Computed values

Compound	Symmetry	Theory	Remark	Result
SrO(100) covered by YSi(001)	-	r2SCAN+rVV10 with HSE06 band edges	this method failed a lab check: a barrier's change between two metals on one substrate	electron barrier 1.06 eV; hole barrier 3.72 eV
tetragonal Ir4Zn2GaAl	P4/mmm	DFT-r2SCAN	-	volume 14 Å³ per atom
HfSiS(001) on a rhombohedral Al2O3(01-12) substrate	-	r2SCAN+rVV10	-	shortest distance across 2.42 Å; interface dipole 0.0351 eV
Ca3PN(110) on a Si(110) substrate	-	r2SCAN+rVV10	-	work of separation 1.70 J/m²; shortest distance across 1.69 Å; interface dipole -3.25 eV